First-principles data

At the PBEsol on HSE06 geometries level, hafnium on the aluminum site next to a missing aluminum atom in wurtzite aluminium nitride (charge -1, spin 1/2, about C1 symmetry, nucleus: Al with 4 N at 1.87 to 1.90 Å, 1.87 Å from the atom with the most spin) (remark: the sign means little, as η is near 1) shows an e²qQ/h of ²⁷Al of 3.67 MHz. According to r2SCAN on HSE06 geometries, niobium on the aluminum site in alpha-aluminum(III) oxide (charge +1, spin 1/2, about C1 symmetry, nucleus: Al with 6 O at 1.85 to 1.98 Å, 3.59 Å from the atom with the most spin) has an e²qQ/h of ²⁷Al of 1.67 MHz and a Voronoi spin population of the atom of 0.004 electrons. According to DD-PBE0 on HSE06 geometries, aluminum on the lanthanum site next to the oxygen self-interstitial in hexagonal lanthanum sesquioxide (No. 164) (charge +1, spin 1/2, about C1 symmetry, nucleus: Al with 4 O at 1.80 to 1.84 Å, part of the defect, 2.33 Å from the atom with the most spin) has an e²qQ/h of ²⁷Al of 8.71 MHz and a Voronoi spin population of the atom of -0.005 electrons. At the DD-PBE0 on HSE06 geometries level, aluminum on the zirconium site next to fluorine on the oxygen site in hafnium zirconate (No. 7) (polar orthorhombic phase, Hf and Zr in alternate (001) planes, charge -1, spin 1/2, on the O site with 1 Hf and 2 Zr at a mean 2.11 Å, about C1 symmetry, nucleus: Al with 5 O at 1.90 to 1.98 Å and 1 F at 1.93 Å, part of the defect, 3.95 Å from the atom with the most spin) shows an e²qQ/h of ²⁷Al of 4.38 MHz and a Voronoi spin population of the atom of 0.000 electrons. According to r2SCAN on HSE06 geometries, aluminum on the silicon site next to interstitial fluorine in 4H-carborundum (4H polytype, charge -1, spin 1/2, on the hexagonal site of Si, about C1 symmetry, nucleus: Al with 1 F at 1.77 Å and 3 C at 1.94 to 1.99 Å, part of the defect, 2.44 Å from the atom with the most spin) (remark: this charge is never the stable one) has an e²qQ/h of ²⁷Al of 20.7 MHz and a Voronoi spin population of the atom of 0.044 electrons. At the HSE level, aluminum on the silicon site next to aluminum on the silicon site in beta-trisilicon tetranitride (charge -1, spin 1/2, about Cs symmetry, nucleus: Al with 4 N at 1.81 to 1.87 Å, part of the defect, 1.87 Å from the atom with the most spin, mean of 2 alike) shows an e²qQ/h of ²⁷Al of 4.85 MHz, an EFG asymmetry (Vxx − Vyy)/Vzz of 0.73, a Voronoi spin population of the atom of 0.000 electrons, an atomic s spin population ρs (PAW sphere) of -0.003 electrons, an integrated p spin density inside the atomic PAW sphere of -0.005 electrons and a d-orbital spin population in the atom's PAW sphere of 0.003 electrons. According to DD-PBE0 on HSE06 geometries, aluminum on the hafnium site next to interstitial copper in monoclinic hafnium(IV) oxide (No. 14) (charge -1, spin 1/2, about C1 symmetry, nucleus: Al with 5 O at 1.84 to 2.00 Å and 1 Cu at 2.53 Å, part of the defect, 2.53 Å from the atom with the most spin) (remark: this charge is never the stable one) has an e²qQ/h of ²⁷Al of 6.79 MHz and a Voronoi spin population of the atom of 0.000 electrons.